| crystal | system | theory | remark | Cr 2p3/2 BE (vs. E_vac of the adsorbate-free surface, one-point calibration to experiment) [eV] |
|---|---|---|---|---|
| (0001) surface of β-Si3N4 with NH2 and NH coverages of 6.0 and 6.0 nm⁻² | Cr atom (in C5CrO5; bonded to 5 C, and to N of the surface) of the adsorbed product of the step Cr(CO)6 → Cr(CO)5* + CO, coverage 0.67 × 10¹⁴ cm⁻² | r²SCAN ΔSCF on r²SCAN+rVV10 geometries | its lab check passed, but had no case like this; its calibration, in a metal, may not carry over; the product may have lower forms; less sure for a transition metal in a compound | 579.01 |